According to PBEsol, tetragonal MgC₂ [P4₂/mnm, no. 136] (+0.75% biaxial strain in the (110) plane) has a V/N of 12.7 A^3/atom.

According to PBEsol, trigonal Li₁₄P₂N₆O₃ [P-3, no. 147] (-1.2% biaxial strain in the (0001) plane) has an E(ε) − E(0) of 1.930 meV per atom and a direction-averaged in-plane stress σ_ip (positive for tension) of -2.520 GPa.

According to LDA, orthorhombic In₂GeS [Pmn2₁, no. 31] (at 6 GPa) has a V/N of 19.7 A^3/atom.

At the r2SCAN level, cubic Cr₇Ge [Pm-3, no. 200] shows a V/N of 11.7 A^3/atom.